Computed values

Calculations on the ligand transfer F* + B(NMe2)3 → NMe2* + BF(NMe2)2, which hands NMe2 to a top Zn atom (originally bonded to 4 F and 1 O) on F-terminated wurtzite ZnO(10-10) with 11.9 F/nm² (1.34 nm² cell) with RPBE//r²SCAN+rVV10 (remark: r2SCAN+rVV10 missed its lab check on barriers; other bonds change too; the path was followed in a higher electronic state; the product has a lower form; the surface is metastable, as it has a lower form) yield an effective activation energy Ea,eff (largest uphill climb from any state to a later one, desorption included) of 2.01 eV.
Calculations on an O atom (bonded to 1 Ga and 3 Zn; to 1 Ga and 2 Zn without the defect; 3.08 Å from the defect) at interstitial H (charge -1; as H on metal; nearest metals Zn at 1.5 Å, Zn at 2.0 Å, Zn at 2.7 Å, Zn at 2.8 Å and Zn at 3.0 Å) in amorphous Ga-Zn oxide (Ga:Zn = 1:5) with r2SCAN meta-GGA (remark: such values missed their lab check; a learned potential made the glass; usually not the lowest form at this charge) yield a nuclear quadrupole coupling constant C_Q of ¹⁷O of 3.78 MHz and an EFG asymmetry parameter η of 0.24.
Calculations on gallium on the platinum sublattice at the γus configuration for (111) slip by 1/6[11-2] in platinum (Pt) (Fm-3m, #225) with RPBE on r²SCAN geometries (remark: not checked against measurements) yield an E_seg at the site nearest the fault plane, negative for binding of -0.018 eV and an E_seg at the most stable site near the fault, negative for binding of -0.036 eV.
Calculations on InSb (F-43m) with Sn on 1.56% of the In sites (2.3×10²⁰ cm⁻³) (periodic array of neutral dopants, at the undoped r2SCAN+rVV10 lattice, no spin-orbit coupling) with r2SCAN meta-GGA (remark: not checked against measurements) yield an energy shift of the top of the valence band on doping, with the cores of the host atoms lined up of -0.019 eV, a VBM spectral weight of 100 %, a Sn character of the VBM of 0.2 %, a dopant-induced CB edge shift (host-core reference) of -0.060 eV, an unfolded spectral weight of the conduction band minimum of 96 % and a percentage contribution of tin to the conduction band minimum (CBM) of 1.8 %.